First-principles data

[RPBE//rev-vdW-DF2] SiCl₃CH₃* dissociation to CH₃* and SiCl₃* on the mixed Ni/Si termination of NiSi(010) (b < a < c setting) (remark: a lower path, on which other bonds change too, may exist; only an estimate, as no saddle converged): energy of the transition state relative to the gas-phase reactant = 2.42 eV
[PBEsol ΔSCF on r²SCAN geometries] TiN(001)/a-SiO₂/TiN(001) (+1.7 O/nm²), O atom (bonded to 2 Si at 1.61 to 1.66 Å with an angle of 134°; 2.6 Å from the defect's centre; 3.7 Å into the amorphous SiO2 from the electrode's outer plane) at an O vacancy (3.9 Å into the amorphous SiO2 from the electrode's outer plane) in a stack (remark: atoms' shifts narrowly missed their lab check; one small model of the interface): core-level O 1s binding-energy shift (relative to the same atom without the defect) = -0.33 eV, initial-state part of the O 1s shift (relative to the same atom without the defect) = -0.09 eV, final-state (screening) part of the O 1s shift (relative to the same atom without the defect) = -0.24 eV
[r²SCAN] m-hafnium(IV) oxide, magnesium on the hafnium site next to sulfur on the oxygen site (Mg_Hf–S_O), defect charge +2, O site with CN = 3, host d(O–Hf) = 2.04–2.14 Å (remark: such values missed their lab check): initial-state O 1s binding-energy shift from the perfect crystal (one atom 2.0 Å from the defect's centre) = 2.57 eV, initial-state O 1s binding-energy shift from the perfect crystal (one atom 2.1 Å from the defect's centre) = 2.46 eV, initial-state O 1s binding-energy shift from the perfect crystal (one atom 2.3 Å from the defect's centre) = -0.10 eV, initial-state O 1s binding-energy shift from the perfect crystal (one atom 2.4 Å from the defect's centre) = -0.01 eV, initial-state O 1s binding-energy shift from the perfect crystal (one atom 2.7 Å from the defect's centre, the lower in value of 2 sorts there) = 0.05 eV, initial-state O 1s binding-energy shift from the perfect crystal (one atom 2.7 Å from the defect's centre, the higher in value of 2 sorts there) = 0.12 eV
[RPBE] Ta-for-Si substitution at the CSL interface of tetragonal MoSi₂(110) and TiN(111) (Ti-terminated), 1 solute per 0.71 nm², 4:9 surface unit cell match, twist angle 0.1°, TiN strain 0.9% and 0.6% (remark: not checked against measurements; an idealized interface, with no sites tried inside the TiN): segregation energy from a substitutional site in bulk MoSi2 (negative if bound) (most stable site) = -1.06 eV
[HSE06] wurtzite gallium mononitride [#186], calcium on the gallium site next to an interstitial lithium atom (Ca_Ga–Liᵢ), lowest-energy configuration for each charge state (remark: not checked against measurements): change in formation energy at a hydrostatic volume change of -1.5% (charge +1, Fermi level at the valence band top) = 272 meV, change in formation energy at a hydrostatic volume change of +1.5% (charge +1, Fermi level at the valence band top) = -269 meV, change in formation energy at -2% biaxial strain in the (001) plane (charge +1, Fermi level at the valence band top) = 710 meV, change in formation energy at +2% biaxial strain in the (001) plane (charge +1, Fermi level at the valence band top) = -576 meV, change in formation energy at -1% strain under uniaxial stress along [100] in the most favourable orientation (charge +1, Fermi level at the valence band top) = 136 meV, change in formation energy at +1% strain under uniaxial stress along [100] in the most favourable orientation (charge +1, Fermi level at the valence band top) = -98 meV
[rev-vdW-DF2] gaseous Os(C5Me5)H5, from the crystal with space group P21212, 4 formula units per primitive cell: dipole moment = 4.07 D, lowest harmonic wavenumber = 9 cm-1, mean Os-C bond length = 2.263 Å
[rev-vdW-DF2] hydroxylated (101) face of α-cristobalite SiO₂ with 4.9 OH nm⁻² present as single silanols, band of the Hf-O stretch of O bonded to C and Hf (mixed with the O-C stretch of CH3 bonded to O; 2 modes per cell) at the reacting site before the step O-Hf(OMe)3* → O-HfH(OMe)2* + H2C=O (earlier: Hf(OMe)4 monomer binds at O-H and loses OMe as MeOH), 1.6 nm² supercell (remark: not checked against measurements; less sure, as it couples to atoms that were held): infrared intensity (per cell, field normal to the surface) = 23 km/mol
[r²SCAN] amorphous GaZnO_x (Ga/Zn = 1/5), O atom (bonded to 1 Ga and 3 Zn; 3.22 Å from the defect) at interstitial H (charge +1; as a hydroxyl; nearest metals Zn at 2.5 Å, Zn at 2.5 Å, Zn at 2.6 Å, Zn at 2.8 Å and Zn at 2.9 Å) (remark: such values missed their lab check; a learned potential made the glass; includes a lasting rearrangement of the glass): quadrupole coupling C_Q of ¹⁷O = 1.87 MHz, field-gradient asymmetry η = 0.87
[LC-ωPBE-D3(BJ)/SMD//B3LYP-D4 with no outer waters and a literature proton hydration energy] aqueous acid–base equilibrium [Cd(C₆H₄O₂)(H₂O)₃] ⇌ [Cd(C₆H₄O₂)(OH)(H₂O)]⁻ + H⁺ + H₂O, ligand, in any protonation state: catecholate (remark: the same calculation in ωB97M-V/SMD missed its lab check; the method's mean absolute error on like measurements is 4.1 log units): pKa at 25 °C = 12.3
[r²SCAN+rVV10 on rev-vdW-DF2 geometries] Au(111) (clean surface), ordered monolayer of the thiol C11H24OS (R-SH → RS* + ½ H2, R = 11-hydroxyundecyl), surface density 4.58 molecules per nm², 1 in each cell (remark: this kind of calculation missed its lab check; without the metal adatoms that real thiolates bind; such changes were mostly too negative; without the herringbone reconstruction): change in work function on coating = -1.86 eV
[r²SCAN] a Si dangling bond (backed by two N and one O) near the interface of SiO2 on Si3N4, 0.7 Å into the amorphous Si3N4 from interface 2, total charge +1, reaction: Si-H → bare Si + H on a nearby anion (remark: one path at one site in one model; not checked against measurements): reverse barrier = 2.38 eV
[optB88-vdW//rev-vdW-DF2] Si₂H₆ adsorbed on Si-terminated NbSi₂(101̄2) precovered with 16.3 F per nm², 1.53 nm² surface supercell (remark: the same calculation in rev-vdW-DF2 missed its lab check on clean surfaces; the surface itself rearranges; it may split as it lands; the layer has a lower arrangement that the search missed; may include a further rebuilding of the surface): adsorption energy (negative if bound) = -0.45 eV
[r²SCAN] P21/c HfO₂ with S substituting for 1.56% of the anions, Hf₃₂O₆₃S supercell, zero stress: mean static permittivity (at fixed strain) = 18.4, lowest principal static permittivity (at fixed strain) = 15.1, middle principal static permittivity (at fixed strain) = 19.0, highest principal static permittivity (at fixed strain) = 20.9
[r²SCAN+rVV10] β-Si₃N₄(0001) surface terminated with 6.0 NH₂ and 6.0 NH per nm², loss peak (mostly the N-H stretch of hydrogen-bonded NH2 bonded to Si; the lower in wavenumber of 2 such) in the infrared difference spectrum (after less before, reacting groups only, field normal to the surface, 20 cm-1 line width) of the step N-H* + N-Hf(NH2)3* → (N)2Hf(NH2)2* + NH3 (earlier: HfCl4 binds at N-H and loses Cl as HCl, then NH3 replaces the grafted group's Cl with NH2, releasing HCl (three times)), 1.5 nm² supercell (remark: not checked against measurements; the product may have lower forms): infrared intensity lost (per cell, as that of one line of the same height) = 100 km/mol
[ωB97M-V//r²SCAN+rVV10 with a CCSD(T) cluster correction] (2×1) Si(100) with F on every dimer atom, one each, etch step (*Si)GeF3 → *SiF + GeF2(g) (GeF2 leaving; once the site has reacted with 2 F2; Ge in place of the reacting Si atom), surface unit cell of 1.18 nm² (remark: r2SCAN+rVV10 missed its lab check on barriers): activation barrier = 1.35 eV
[HSE06 on r²SCAN geometries] In-Ga-Zn oxide (amorphous, 3:1:1 metal atomic ratio), Zn atom (bonded to 4 O; 3.06 Å from the defect) at an O vacancy (charge +2; the missing O was bonded to 2 In and 2 Zn; nearest metals Zn at 2.1 Å, In at 2.2 Å, In at 2.4 Å, Zn at 3.1 Å and In at 3.8 Å) (remark: such values missed their lab check; a learned potential made the glass): quadrupole coupling C_Q of ⁶⁷Zn = -19.4 MHz
[r²SCAN with HSE06 band edges] ordered Mg₀.₂₅Zn₀.₇₅Se [#215], interstitial boron atom (Bᵢ), ordered compound, μ_i set to the pure elements (remark: a lower state may be missing; not checked against measurements): formation energy with Fermi level in mid gap = 3.67 eV, most stable charge with Fermi level in mid gap = 1 e
[ωB97M-V//ωB97X-D3(BJ)] gaseous V(NtBu)Br2, name: dibromo(tert-butylimido)vanadium (remark: not checked against measurements): adiabatic ionization energy = 8.60 eV
[RPBE on r²SCAN geometries] hafnium(IV) carbide [#225], interstitial lithium (Liᵢ) diffusion (remark: not checked against measurements): migration barrier (in all three dimensions) = 1.50 eV, solution energy at the highest saddle (against bulk Li) = 5.14 eV
[HSE06] 4H-carborundum [#186], vacancy-mediated sulfur diffusion on the silicon sublattice, path: the lowest for long-range travel within one plane, charge +1 (remark: not checked against measurements): migration barrier = 6.31 eV
[HSE06 on r²SCAN geometries] beta-Ga₂O₃ (C2/m) containing 3.2×10²¹ iodine atoms per cubic centimeter in place of 5.56% of its oxygen atoms, dopants neutral and periodically arranged, site beside 3 Ga, 1 of which tetrahedral, cell fixed at undoped r2SCAN, no SOC (remark: not checked against measurements): number of free electrons per dopant = 1, calculated band gap of the undoped host = 4.151 eV
[r²SCAN+rVV10//rev-vdW-DF2] SiH₃CH₃* → SiH₂CH₃* + H* on Br-precovered, Si-terminated TaSi₂(101̄2) (7.9 Br/nm²), 1.53 nm² surface supercell (remark: not checked against measurements; the surface itself rearranges; an adsorbed state may be short-lived; the layer rearranges into a higher form than its reference, and a lower one may exist; the layer has a lower arrangement that the search missed; may include a further rebuilding of the surface): reaction energy (each species adsorbed separately) = 0.18 eV
[DD-PBE0 on HSE06 geometries] wurtzite AlN [P63mc], Y on Al's site next to interstitial N, charge +2, spin 1/2, about C1 symmetry: net spin on all the Al atoms = 0.07 electrons, net spin on all the N atoms = 0.92 electrons, net spin on all the Y atoms = 0.01 electrons
[detailed balance with unit sticking on optB88-vdW//rev-vdW-DF2] CHCF adsorbed on Ir(100) (remark: the same calculation in rev-vdW-DF2 missed its lab check on binding energies): log10 of the desorption rate constant in s⁻¹ (200 °C) = -27.7, log10 of the desorption rate constant in s⁻¹ (300 °C) = -19.8, log10 of the desorption rate constant in s⁻¹ (400 °C) = -14.3